First-principles data

| crystal | space group | case | method | remark | result |
|---|---|---|---|---|---|
| bare AlN(10-10) | - | surface Al atom (bonded to H and 3 N; 0.1 Å below the adsorbate-free surface's top heavy atom) beside intact adsorbed SiH3(NMe2), coverage 1.08 per nm² | PBEsol ΔSCF on r2SCAN+rVV10 geometries | its lab check passed, but had no case like this; its calibration, in a metal, may not carry over; at best metastable, as a reacted form is lower | binding energy E_b of the aluminum 2p3/2 level with respect to the vacuum level of the surface without adsorbates (calibrated to one measured line) 77.34 eV |
| OH/H-terminated Ge(100)-(2×1) (one of each per dimer, all OH on one side of the row) | - | etch step (*Ge)2(*GeH)Ge(OH) + HF(g) + HF(g) → (*Ge)2(*GeH)GeF + HF(g) + H2O(g) (HF replacing OH, with a second HF as the proton's relay), at the Ge coordinated before reaction to one O (1.80 Å) and three Ge (2.44, 2.45, 2.52 Å), the 1.80 Å bond breaking, 1.28 nm² cell | r2SCAN+rVV10 | - | ZPE correction to the activation energy from the adsorbed state 0.01 eV; zero-point correction to the barrier measured from the separated reactants 0.19 eV; zero-point contribution to the pre-reaction co-adsorption energy of the two molecules 0.18 eV; ΔE_ZPE (separated reactants → separated products) 0.02 eV |
| the reaction CN* → C* + N* on Sc/Si-terminated ScSi(010) (axes c < a < b) | - | - | optB88-vdW//rev-vdW-DF2 | not checked against measurements | reaction energy with each species adsorbed separately 0.96 eV |
| the reaction Rh(acac)3* → Rh(acac)2* + acac* on Rh(111) precovered with 1.3 acac per nm² | - | 1.57 nm² cell, acac: acetylacetonate | harmonic transition-state theory on optB88-vdW//rev-vdW-DF2 | the same calculation in rev-vdW-DF2 missed its lab check on clean surfaces' barriers; any barrier to entering the layer is left out; DFT didn't follow the whole path; may be too fast, as any rise to the separated fragments isn't counted; further bonds break past the saddle | decadic logarithm of the reactive sticking coefficient at 300 °C in the absence of blocking by the layer -6.9 |
| R3m-structured InGaZnO4 with 7.7×10²⁰ Sr atoms per cubic centimeter in place of 6.25% of its Zn atoms | - | crystal with separate Ga and Zn layers, neutral dopants in a periodic supercell, undoped r2SCAN lattice parameters, C_s site symmetry, without SOC | TASK on r2SCAN geometries | not checked against measurements | ratio of free-carrier concentration in the host bands to dopant concentration 0.00 |
| monoclinic HfO2 | - | C_O–Ta_Hf complex, charge -2, spin 1/2, on the O site with 4 Hf at a mean 2.20 Å, about C1 symmetry, nucleus: Ta with 1 C at 2.03 Å and 6 O at 2.08 to 2.28 Å, part of the defect and with the most spin | PBEsol on HSE06 geometries | transition-metal guests' couplings missed their lab check; much of the isotropic part may be the PAW potential's error; the PAW potential made test molecules' isotropic parts too large; the orbital term is left out, and may be large; the isotropic part lacks core polarization | Fermi contact term of the ¹⁸¹Ta hyperfine coupling -216 MHz |
| surface reaction SiH3N(CH3)2* → SiH2N(CH3)2* + H* on silicon-terminated tetragonal MoSi2(112) precovered with 8.1 CO/nm² | - | supercell area of 1.24 nm² | harmonic transition-state theory on rev-vdW-DF2 | this method missed its lab check on clean surfaces' barriers; the surface itself rearranges; the layer rearranges into a lower form than its reference; the layer has a lower arrangement that the search missed; counts from the reactant's rearranged layer; the top may be too high, as its layer is in a higher form than the reactant's; may include a further rebuilding of the surface; only an estimate, as no saddle converged; may be too fast, as any rise to the separated fragments isn't counted | base-10 logarithm of the forward reaction rate constant in s⁻¹ at 200 °C 1.1; base-10 logarithm of the forward reaction rate constant in s⁻¹ at 300 °C 3.0; base-10 logarithm of the forward reaction rate constant in s⁻¹ at 400 °C 4.4 |
| CaF2 | Fm-3m, no. 225 | V_Ca–F_i complex, lowest-energy structure taken separately for each charge | DFT-HSE06 | the supercell may bias an open shell's anisotropy; not checked against measurements | min eig(P_ij), elastic dipole tensor, q = -2, E_F − E_VBM = 0 (positive for expansion) 9.8 eV; middle principal elastic dipole moment at charge -2, Fermi level at VBM (sign convention: positive expands the crystal) 13.4 eV; largest elastic dipole eigenvalue at charge -2, Fermi energy at the valence-band maximum (positive if the lattice expands) 13.4 eV |